First-principles data

Hf2Au3Cu, (110)-oriented slab, about 7 Å thick, with Ag for the outermost Au
functional: GGA-PBEsol
electronic DOS in a window of about ±0.2 eV centered on the Fermi energy: 0.713 states/eV per atom

TaNiP(100) surface (space group No. 62), 9.1 Å film
functional: r2SCAN meta-GGA
electronic DOS in a window of about ±0.2 eV centered on the Fermi energy: 0.550 states/eV per atom

Sc4Ir2Si, (0001)-oriented slab, about 15 Å thick (on the ordered crystal's own axes), with Y for the outermost Sc
functional: MS-B86bl
electronic DOS in a window of about ±0.2 eV centered on the Fermi energy: 0.517 states/eV per atom

Zr4PtCu (space group I422), (100) surface, 13.3 Å film
functional: optPBE-vdW
electronic DOS in a window of about ±0.2 eV centered on the Fermi energy: 1.149 states/eV per atom

L12 VRh3(311) surface, 6.8 Å film
functional: HSE12s
electronic DOS in a window of about ±0.2 eV centered on the Fermi energy: 0.704 states/eV per atom

Ta5Mo(010) surface (space group No. 65), 6.9 Å film
functional: DFT-LDA
electronic DOS in a window of about ±0.2 eV centered on the Fermi energy: 1.220 states/eV per atom

BaCo2Ga5 (space group Immm), (100) surface, 8.1 Å film
functional: r2SCAN+rVV10
remark: doubtful
electronic DOS in a window of about ±0.2 eV centered on the Fermi energy: 0.624 states/eV per atom

BaZn2InSn(100) surface (space group No. 129), 4.6 Å film
functional: HISS
electronic DOS in a window of about ±0.2 eV centered on the Fermi energy: 0.487 states/eV per atom

Zr2TaGe2 (space group P4/mbm)
functional: rVV10
electronic DOS in a window of about ±0.2 eV centered on the Fermi energy: 0.428 states/eV per atom

Ir3Si2(11-20) surface (space group No. 164), 6.0 Å film
functional: r2SCAN+SOC
electronic DOS in a window of about ±0.2 eV centered on the Fermi energy: 0.557 states/eV per atom

AuInBi(11-20) surface (space group No. 186), 9.0 Å film
functional: HSE12s
electronic DOS in a window of about ±0.2 eV centered on the Fermi energy: 0.286 states/eV per atom

Y5Ir2, (001)-oriented slab, about 7 Å thick
functional: r2SCAN meta-GGA
electronic DOS in a window of about ±0.2 eV centered on the Fermi energy: 0.974 states/eV per atom

YNiAu(001) surface (space group No. 14), 6.8 Å film
functional: r2SCAN+rVV10
electronic DOS in a window of about ±0.2 eV centered on the Fermi energy: 0.614 states/eV per atom

Mn3Fe2Co2(11-20) surface (space group No. 166), 6.1 Å film
functional: GGA-PBEsol
remark: doubtful
electronic DOS in a window of about ±0.2 eV centered on the Fermi energy: 1.359 states/eV per atom
degree of spin polarisation around E_F: -20.26 %
maximum local spin moment: 2.921 μB

SrAgIn(10-10) surface (space group No. 189), 6.7 Å film
functional: r2SCAN meta-GGA
remark: doubtful
electronic DOS in a window of about ±0.2 eV centered on the Fermi energy: 0.514 states/eV per atom

ZrNbMn2(110) surface (space group No. 225), 6.5 Å film
functional: GGA-PBEsol
electronic DOS in a window of about ±0.2 eV centered on the Fermi energy: 1.046 states/eV per atom
degree of spin polarisation around E_F: -39.54 %
maximum local spin moment: 2.022 μB

Au4Ag3Sn2(100) surface (space group No. 12), 8.7 Å film
functional: r2SCAN meta-GGA
remark: doubtful: the cells may differ in a second way, such as a distortion that only some of them made, so their differences needn't come from the stated change
electronic DOS in a window of about ±0.2 eV centered on the Fermi energy: 0.240 states/eV per atom

CaYIr2Ga (space group Imm2)
functional: HSEsol
electronic DOS in a window of about ±0.2 eV centered on the Fermi energy: 0.437 states/eV per atom

TiPt2Cu(110) surface (space group No. 123), 4.6 Å film
functional: r2SCAN meta-GGA
electronic DOS in a window of about ±0.2 eV centered on the Fermi energy: 0.384 states/eV per atom

HfTiCu (space group I4mm)
functional: HSE06 hybrid DFT
electronic DOS in a window of about ±0.2 eV centered on the Fermi energy: 0.399 states/eV per atom
avg. Fermi velocity v_F: 4.091 10⁵ m/s

YZrBi (space group I4/mmm), (100) surface, 4.3 Å film
functional: r2SCAN meta-GGA
electronic DOS in a window of about ±0.2 eV centered on the Fermi energy: 1.592 states/eV per atom

ScFeIrRh(110) surface (space group No. 216), 4.4 Å film
functional: BEEF-vdW
electronic DOS in a window of about ±0.2 eV centered on the Fermi energy: 1.002 states/eV per atom
degree of spin polarisation around E_F: -9.17 %
maximum local spin moment: 2.882 μB

Ta10W(100) surface (space group No. 12), 11.7 Å film
functional: r2SCAN meta-GGA
electronic DOS in a window of about ±0.2 eV centered on the Fermi energy: 1.027 states/eV per atom

LaYGa2(110) surface (space group No. 123), 20.5 Å film
functional: GGA-PBEsol
electronic DOS in a window of about ±0.2 eV centered on the Fermi energy: 0.555 states/eV per atom